Calculated properties

compound; symmetry; case; theory; remark; result; experimental value
AlGaSb2; Pmn21; -; PBEsol; -; lowest zone-center optical phonon frequency (negative if imaginary) 39.00 cm-1; -
MgZnSiO4; Pmc21; neutral Mg vacancy, 28-atom cell, from the pure elements; HSE06; doubtful: it includes the strain energy of another functional's geometry; formation energy 8.55 eV; -
Ga3InTe2Se2; Cm; freestanding sheet, N = 2 layers; r2SCAN+D3(BJ); -; cleavage energy 0.25 J/m^2; -
AlPt3Sc2; R-3m; neutral aluminum on the platinum site (AlPt), supercell size: 24 atoms, reference: pure elements; r2SCAN; -; formation energy 0.63 eV; -
In2GaN3; Imm2; -; SOGGA11; doubtful: the gap is so narrow that the bands may be inverted; mh* (harmonic average over directions) 0.122 mₑ; -
AlGaMgSe2Te2; P1; substitutional sulfur impurity at the selenium site (SSe) (site 2 of 2), with 25% sulfur; evGW0@r2SCAN; -; "computed largest energy gap near the Fermi level 3.252 eV; computed energy gap between occupied and unoccupied states 3.252 eV"; -
AgAuPd2Sc4; R-3m; neutral palladium vacancy defect (VPd), supercell size: 32 atoms; r2SCAN; -; "mean radial displacement of the defect's first coordination shell (positive outward) -0.006 Å; largest host-atom relaxation distance 0.035 Å"; -
Ta2Nb3C2N3; P3m1; -; PBEsol; -; D(E) averaged from about 0.4 eV below to about 0.4 eV above EF 0.441 states/eV per atom; -
Zn2STe; Cm; neutral sulfur on the zinc site (SZn) (site 2 of 6), supercell size: 36 atoms, reference: pure elements; r2SCAN+SOC; doubtful: it includes the strain energy of another functional's geometry; formation energy 2.93 eV; -
WMoV4Ti2Si4; Cm; -; PET-OMAD-S (machine-learned potential); -; "Voigt–Reuss–Hill shear modulus 49.50 GPa; Hill-averaged Young's modulus 135.7 GPa; Γ-point frequency of the computational cell's topmost phonon branch 408.9 cm-1; energy of mixing ΔE_mix (reference states: TiV2WSi2 and TiV2MoSi2, both in space group Amm2) -0.091 meV per atom; ν_VRH 0.370; aggregate compressional wave velocity VP 5.876 km s⁻¹"; -
HgSe; Pmmn; (100) surface, 6.5 Å film; LDA; doubtful: it includes the strain energy of another functional's geometry; surface energy γ 0.30 J/m^2; -
Mo7W5; P2/m; substitutional lead impurity at the molybdenum site (PbMo) (site 4 of 4), 1-in-14 replacement; r2SCAN; -; ΔE_sub 2.97 eV; -
W3TaSe6Te2; P3m1; -; optB88-vdW; -; D(E) averaged from about 0.4 eV below to about 0.4 eV above EF 0.238 states/eV per atom; -
Al12Cr; -; film, in (001) orientation,, thickness: approx. 8 Å; PBEsol; -; total magnetic moment per atom 0.06 μB per atom; -
SrW4O12; Im-3m; neutral C interstitial, 34-atom cell; MVS; doubtful: the cell's symmetry or starting geometry may have kept it from a lower structure; D(E) averaged from about 0.4 eV below to about 0.4 eV above EF 0.355 states/eV per atom; -
GaZn5Mn2; Pbam; substitutional mercury impurity at the gallium site (HgGa), 1-in-4 replacement; r2SCAN; -; "D(E) averaged from about 0.4 eV below to about 0.4 eV above EF 0.399 states/eV per atom; spin polarisation in the vicinity of the Fermi level -36.89 %; total spin magnetic moment of the cell 25.78 Bohr magnetons; largest on-site spin moment 3.654 Bohr magnetons"; -
MgCd2SSe2; Immm; (100) surface, 7.8 Å film; HSE06; -; computed smallest direct gap 1.333 eV; -
In4Cu3Ni5; P2/m; substitutional aluminum impurity at the indium site (AlIn) (next to 3 Cu and 7 Ni), 1-in-8 replacement; r2SCAN; -; "length of lattice vector a 5.218 Å; b lattice parameter 4.166 Å; c-axis length 7.528 Å; average distance from the dopant site to its 10 nearest neighbors 2.541 Å; relative change in volume per atom -1.949 %"; -
Ga5PAs4; I-4m2; -; HSE12s; -; computed smallest direct gap 1.687 eV; GaP0.2As0.8 (alloy, F-43m): band gap = 1.67 eV (polycrystal, 1e+17 carriers per cm³, 300 K, direct, electroreflectance)
Zr2HfS3Se3; R3; -; r2SCAN+D3(BJ); -; formation energy per atom -1.73 eV atom⁻¹; -
auricupride (Cu3Au); -; substitutional silicon impurity at the copper site (SiCu), 1-in-24 replacement; PBEsol; -; ΔE_sub -0.13 eV; -
ScHf4N4; I4/m; neutral N vacancy, 36-atom cell; r2SCAN; -; "mean radial displacement of the defect's first coordination shell (positive outward) 0.032 Å; largest host-atom relaxation distance 0.056 Å"; -
potassium astatide; Fm-3m; (001)-oriented surface, slab thickness = 14.4 Å; HSE06; -; surface energy γ 0.08 J/m^2; -
HfGaCr3Se8; R3m; neutral selenium vacancy defect (VSe) (next to 2 Cr and 1 Hf), supercell size: 26 atoms; HSE06; doubtful: the moment doesn't fit the electron count, so bands are partly filled on this k-mesh; "computed largest energy gap near the Fermi level 0.309 eV; computed energy gap between occupied and unoccupied states 0.000 eV; total spin magnetic moment of the cell 19.5 Bohr magnetons; largest on-site spin moment 3.622 Bohr magnetons"; -
GaAg2Y3; P4/mmm; -; r2SCAN; -; "length of lattice vector a 3.599 Å; c-axis length 10.87 Å; mass density 6.512 g/cc; average distance from each atom to its closest neighbor 3.116 Å; mean Ga–neighbor distance (8 nearest neighbors) 3.096 Å"; -
D019 Co3Mo; P63/mmc; substitutional manganese impurity at the molybdenum site (MnMo), 1-in-6 replacement; r2SCAN+rVV10; -; "D(E) averaged from about 0.4 eV below to about 0.4 eV above EF 0.892 states/eV per atom; spin polarisation in the vicinity of the Fermi level -16.80 %; total spin magnetic moment of the cell 14.57 Bohr magnetons; largest on-site spin moment 3.449 Bohr magnetons"; -
ε-Al8Fe5; -; substitutional scandium impurity at the iron site (ScFe) (12-fold site), 1-in-10 replacement; PBEsol; -; "D(E) averaged from about 0.4 eV below to about 0.4 eV above EF 0.632 states/eV per atom; spin polarisation in the vicinity of the Fermi level -24.28 %; total spin magnetic moment of the cell 9.171 Bohr magnetons; largest on-site spin moment 1.502 Bohr magnetons"; -
BiY2SbO6; R3; -; MACE-MPA-0+D3(BJ) (machine-learned potential); -; formation energy per atom -2.59 eV atom⁻¹; -
Al2MgGeO6; C2/c; substitutional gold impurity at the magnesium site (AuMg), 1-in-4 replacement; r2SCAN; -; "total spin magnetic moment of the cell 1 Bohr magnetons; largest on-site spin moment 0.473 Bohr magnetons"; -
MoHfO4; Cmmm; (100)-oriented surface, slab thickness = 6.7 Å; r2SCAN+rVV10; -; total magnetic moment per atom 0.33 μB per atom; -
V3NbAs4Te4; C2; -; PET-OMat-S (machine-learned potential); -; "aggregate shear-wave velocity VS 2.918 km s⁻¹; θD^el 355.4 K"; -
L12 ytterbium trialuminide; -; (111)-oriented surface, slab thickness = 9.7 Å; MS-B86bl; -; D(E) averaged from about 0.2 eV below to about 0.2 eV above EF 0.644 states/eV per atom; -